Computed values

dititanium nitride (Ti2N) in P42/mnm, Ar interstitial defect, energetically preferred site, Ar with 6 Ti and 6 N neighbors
functional: DFT (r2SCAN)
shortest Ar-Ti distance: 2.29 Å
shortest Ar-N distance: 2.57 Å
distance of Ar from the nearest ideal Ti site: 1.78 Å